Calculated properties

At the r²SCAN level, SrZrO3 [Pnma] shows a ρ_calc of 5.42 g/cm^3, an E_compound − E_competing phases of -38 meV/atom and an atomisation energy per atom of 6.79 eV atom⁻¹. When it is measured, the density is 5.48 g/cm³. At the G₀W₀@r2SCAN level, Ac4P3S [Cmmm] shows a hot-electron lifetime at 2 eV (G0W0) of 4.7 fs, a G0W0 electron inelastic mean free path at 2 eV of 3.7 nm, a G0W0 electron inelastic mean free path at 5 eV of 1.1 nm, a hot-hole lifetime at 2 eV (G0W0) of 13.9 fs and an inelastic mean free path (IMFP) of 2 eV holes from G₀W₀ of 3.4 nm. At the HSE06, on the structure from r2SCAN, of the electrons alone, at long wavelengths level, Na2Se3Zr [C2/m] shows a birefringence at the HSE06 level of 0.389 and a n (HSE06) of 2.492. At the HSE06+D3 level, rock-salt PbTe [Fm-3m] shows a magnetic moment per atom of 0.00 μB per atom.